Calculated properties

We ran HSE06 on the (110) surface plane of intermetallic BaCuBi (I4_1md, #109) (5.0 Å film) and found that its electron affinity is 3.05 eV.